Simulation summary

Within transition-state theory on optB88-vdW//r²SCAN+rVV10, the reaction O-[C3H9Si]* + AlMe2(OiPr) → O-AlMe(OiPr)* + [C3H9Si]Me (AlMe2(OiPr) = isopropoxodimethylaluminium) at a full inhibitor layer of (dimethylamino)trimethylsilane (bound by SiMe3(NMe2) + H* → SiC3H9* + C2H7N; 2.8 per nm²), less one molecule per cell, on amorphous SiO2 with 4.1 OH per nm² (1.45 nm² cell, gas at 10 Pa) (remark: not checked against measurements; one patch of a glass that a learned potential made; the slab has a lower form; with estimated vibrations) is found to have a base-10 logarithm of the per-site net rate in s⁻¹ at 150 °C, assuming no competing reactions of -9.1, a base-10 logarithm of the per-site net rate in s⁻¹ at 250 °C, assuming no competing reactions of -7.9 and a base-10 logarithm of the per-site net rate in s⁻¹ at 350 °C, assuming no competing reactions of -7.1. The reaction [C5H7O2]* + Hf(MeCp)2Me2 → Me* + [C5H7O2]Hf(MeCp)2Me (Hf(MeCp)2Me2 = dimethylbis(methylcyclopentadienyl)hafnium) at a full inhibitor layer of acetylacetone (enol) (bound by Hacac + NH2* → C5H7O2* + NH3; 3.4 per nm²) on amorphous Si$_3$N$_4$ with 4.3×10¹⁴ cm⁻² NH$_2$ and 4.3×10¹⁴ cm⁻² NH (1.16 nm² cell, gas at 10 Pa) was studied in transition-state theory on HSE06-D3(BJ)//r²SCAN+rVV10 (remark: not checked against measurements; from a constrained structure, not a true saddle; its edge-sharing tetrahedra may be unusually reactive; one patch of a glass that a learned potential made; the final products' energy is unknown; the slab has a lower form; with estimated vibrations), where its base-10 logarithm of the per-site net rate in s⁻¹ at 150 °C, assuming no competing reactions equals -47.4, its base-10 logarithm of the per-site net rate in s⁻¹ at 250 °C, assuming no competing reactions equals -39.0 and its base-10 logarithm of the per-site net rate in s⁻¹ at 350 °C, assuming no competing reactions equals -33.2.